Compound & Space group & Method & Average volume per atom [A^3/atom] \\
\hline
Sr2PdPtAs2 & No. 7 & PBEsol & 22.7 \\
Na2ZnGeCl6 & No. 146 & HSE06 & 27.1 \\